First-principles data

[MACE-MPA-0 (machine-learned potential)] Fe-Ru-Co-Ni compound FeRu2Co5Ni2 (space group Cm): aggregate shear-wave velocity VS = 3.204 km/s, elastic-constant Debye temperature TD = 469.7 K
[r2SCAN+rVV10] MgNi2Si2 (magnesium nickel silicide) (space group I4/mmm): electronic density of states near the Fermi level (within about 0.2 eV) = 0.485 states/eV per atom
[hybrid DFT (HSE06)] In2GaP2As (space group I-4m2), (100) slab, film 4.1 angstroms in thickness: E_surf = 0.50 J/m²
[rVV10] TaS4 (tantalum sulfide) (space group C2/c), selenium-for-sulfur substitution (Se(S)) (site 4 of 4), substitution level 1/32 (remark: doubtful: the cell isn't fully relaxed): electronic density of states near the Fermi level (within about 0.4 eV) = 0.123 states/eV per atom
[optB88-vdW] KNiIrCl6 (potassium nickel iridium chloride) (space group P312), neutral potassium self-interstitial (K(i)), supercell size: 27 atoms, reference: pure elements (remark: doubtful: it includes the strain energy of another functional's geometry): E_f = -2.00 eV
[r2SCAN+D3(BJ)] Ta2Sn3Se10 (tantalum tin selenide) (space group P-3m1), neutral tantalum-on-tin antisite (Ta(Sn)) (site 2 of 2), supercell size: 45 atoms: electronic density of states near the Fermi level (within about 0.4 eV) = 0.304 states/eV per atom
[HSE12s] Mg-Mn-Pd compound Mg4MnPd5 (space group P4/mmm), (110) slab, film 6.4 angstroms in thickness (remark: not the ground state): E_vac − EF = 4.01 eV
[HSEsol] MgZn2N2 (magnesium zinc nitride) (space group P-3m1), (10-11) slab, film 7.7 angstroms in thickness: calculated min. direct gap = 1.445 eV
[DFT (r2SCAN)] In2Sn (space group C2/m): a-axis length = 10.40 angstrom, unit cell dimension b = 4.642 angstrom, c lattice constant = 6.768 angstrom, crystal density = 7.203 g/cm³, mean NN distance = 3.221 angstrom, lattice parameter β (conventional cell) = 100.7 °
[hybrid DFT (HSE06)] YbCo2 (space group Fd-3m): electronic density of states near the Fermi level (within about 0.4 eV) = 0.461 states/eV per atom, spin polarization P close to the Fermi level = -59.28 %, largest local spin magnetic moment μ_spin = 1.812 μB
[DFT (r2SCAN)] CoNiCuAl2 (space group P3m1), (11-20) surface, 5.9 Å film: electronic density of states near the Fermi level (within about 0.2 eV) = 0.699 states/eV per atom
[hybrid DFT (HSE06)] Fe3O4 (iron oxide) (space group Amm2), scandium-for-iron substitution (Sc(Fe)) (site 1 of 2), substitution level 1/18 (remark: doubtful: it includes the strain energy of another functional's geometry): substitutional energy = -6.32 eV
[DFT (r2SCAN)] Sr2Pt4NiGe3 (strontium platinum nickel germanide) (space group P-4m2): electronic density of states near the Fermi level (within about 0.4 eV) = 0.676 states/eV per atom
[r2SCAN+D3(BJ)] SrLaCuTe3 (strontium lanthanum copper telluride) (space group P-1), neutral lanthanum-on-strontium antisite (La(Sr)), supercell size: 36 atoms, reference: pure elements (remark: doubtful: it includes the strain energy of another functional's geometry): E_f = 0.38 eV
[HISS] MgZn2Se2Te (space group Imm2), (100) slab, film 8.3 angstroms in thickness: calculated VBM–CBM gap = 3.45 eV
[DFT-PBEsol] W2B2C (space group Imm2): electronic density of states near the Fermi level (within about 0.4 eV) = 0.375 states/eV per atom